Task: estimate the r2SCAN+rVV10 result for Rb₂CuBr₃Cl (Amm2, orthorhombic) (remark: not the ground state).
Answer: volume 34.9 Å³/atom

Task: estimate the r2SCAN+rVV10 result for InAlSe₂Te (Cm, monoclinic).
Answer: enthalpy of formation -0.62 eV/atom